DFT results

According to r2SCAN+rVV10, C11H16Cl2N2OPd (C2, No. 5) has an electrons per atom (filled shells, N 2p) of 3.6, a band centre from the valence band top (filled shells, N 2p) of -5.73 eV, an electrons per atom (filled shells, H 1s) of 0.7, a band centre from the valence band top (filled shells, H 1s) of -5.38 eV, an electrons per atom (filled shells, Pd 4d) of 8.7 and a band centre from the valence band top (filled shells, Pd 4d) of -1.63 eV.
According to r2SCAN, CuPt4Sr2Sb3 (P-4m2, No. 115) has an electrons per atom (filled shells, Pt 5d) of 9.2, a band centre from the Fermi level (filled shells, Pt 5d) of -3.46 eV, an electrons per atom (filled shells, Cu 3d) of 9.8, a band centre from the Fermi level (filled shells, Cu 3d) of -2.28 eV, an electrons per atom (filled shells, Sb 5s) of 1.7 and a band centre from the Fermi level (filled shells, Sb 5s) of -10.22 eV.
At the r2SCAN level, IrCaKH6 (F-43m, No. 216) shows an electrons per atom (filled shells, K 3p) of 6.0, a band centre from the valence band top (filled shells, K 3p) of -11.40 eV, an electrons per atom (filled shells, Ir 5d) of 8.2, a band centre from the valence band top (filled shells, Ir 5d) of -1.00 eV, an electrons per atom (filled shells, H 1s) of 1.3 and a band centre from the valence band top (filled shells, H 1s) of -2.10 eV.
At the r2SCAN level, Co6WTa (P-6m2, No. 187) shows an electrons per atom (filled shells, Ta 5d) of 4.2, a band centre from the Fermi level (filled shells, Ta 5d) of -3.16 eV, an electrons per atom (filled shells, W 5d) of 5.1, a band centre from the Fermi level (filled shells, W 5d) of -3.32 eV, an electrons per atom (filled shells, Co 3d) of 7.8 and a band centre from the Fermi level (filled shells, Co 3d) of -2.20 eV.